Calculated properties

Task: estimate the PET-MAD-S 1.6+D3(BJ) (machine-learned potential) result for Cu1 Li1 Na2 O2 [I4/mmm, no. 139].
Answer: min. optical phonon freq. at Γ (imag. as negative) 172.1 1/cm, orientation-averaged phonon thermal conductivity at 300 K 8.504 W m⁻¹ K⁻¹, lattice thermal conductivity κ⊥ (normal to c) at 300 K 4.635 W m⁻¹ K⁻¹, lattice thermal conductivity κL along c at 300 K 16.24 W m⁻¹ K⁻¹ and isotropic average of the lattice thermal conductivity tensor at 300 K in the absence of isotopic disorder 8.607 W m⁻¹ K⁻¹

Task: estimate the GFN1-xTB (tight binding) result for ordered In0.2Ga0.8As0.4P0.6 [R3m, no. 160].
Answer: min. optical phonon freq. at Γ (imag. as negative) 39.02 1/cm

Task: estimate the DFT-PBEsol result for A15 Fe (+2.4% (001) biaxial strain, out-of-plane dimension fixed).
Answer: min. optical phonon freq. at Γ (imag. as negative) 140.9 1/cm

Q: What does optB88-vdW give for 3R-WS2 [R3m, no. 160] (uniaxial [1-100] strain of -2.4%)?
A: The min. optical phonon freq. at Γ (imag. as negative) is 289.4 1/cm.

Task: estimate the DFT-PBEsol result for ZnAl2Se4 [P-42m].
Answer: min. optical phonon freq. at Γ (imag. as negative) 77.21 1/cm, orientation-averaged phonon thermal conductivity at 300 K 9.503 W m⁻¹ K⁻¹, lattice thermal conductivity κ⊥ (normal to c) at 300 K 10.44 W m⁻¹ K⁻¹, lattice thermal conductivity κL along c at 300 K 7.625 W m⁻¹ K⁻¹ and isotropic average of the lattice thermal conductivity tensor at 300 K in the absence of isotopic disorder 9.965 W m⁻¹ K⁻¹

Q: What does DFT-PBEsol give for Ca2 La1 Ni1 Sr1 [P4/mmm, no. 123] (-2.25% biaxial strain parallel to (100))?
A: The min. optical phonon freq. at Γ (imag. as negative) is 50.96 1/cm.

Q: What does MACE-MPA-0 (machine-learned potential) give for Co3 Ga2 Ge1 [Cmmm, no. 65] (+2.4% shear, axes [100] and [001])?
A: The min. optical phonon freq. at Γ (imag. as negative) is 104.2 1/cm.

Q: What does DFT-HSE06 give for Y2PtTe [R-3m]?
A: The min. optical phonon freq. at Γ (imag. as negative) is 87.98 1/cm.

Q: What does DFT-r2SCAN give for Ag1 O2 Pd1 [Pmmm, no. 47]?
A: The min. optical phonon freq. at Γ (imag. as negative) is 112.8 1/cm.

Task: estimate the DFT-PBEsol result for Mo1 Nb6 [C2/m, no. 12].
Answer: min. optical phonon freq. at Γ (imag. as negative) 100.1 1/cm

Task: estimate the DFT-r2SCAN result for Al3 As2 P1 [I-4m2, no. 119] (+1.6% (110) biaxial strain, out-of-plane dimension fixed).
Answer: min. optical phonon freq. at Γ (imag. as negative) 103.9 1/cm

Q: What does DFT-PBEsol give for Cl1 F1 Rb1 [I4/mmm, no. 139] (lattice parameters set to CsClF values)?
A: The min. optical phonon freq. at Γ (imag. as negative) is 42.28 1/cm, the direction-averaged optical dielectric constant is 2.494, the direction-averaged n(0) is 1.579 and the refractive index difference ne − no is 0.438.